SCAN run on ZrPdNi2Si4 in Pm, monoclinic finished: calculated band gap = 0.00 eV
HSE06@PBE run on NaBiSe2 in Fd-3m, cubic, (001)-oriented surface, 12.1 Å thick finished: calculated band gap = 2.07 eV
vdW-DF-C09 run on CoSi2, (110) film, about 9 Å thick finished: calculated band gap = 0.00 eV
GGA-PBEsol run on InGaS2 in Pmn21, (100) surface, 9.4 Å film finished: calculated band gap = 1.27 eV
HSE06@PBE run on K2PtH4 in I4/mmm, tetragonal finished: calculated band gap = 3.83 eV
r²SCAN run on PdPb2 in I4/mcm, tetragonal finished: calculated band gap = 0.00 eV [expt.: band gap 0 eV (C16, a metal, no gap)]
PBE+rVV10L run on CrB-type SrSi in Cmcm finished: calculated band gap = 0.00 eV
GGA-PBEsol run on Ga3PAs2 in Pmn21, orthorhombic, (100)-oriented surface, 5.9 Å thick finished: calculated band gap = 0.20 eV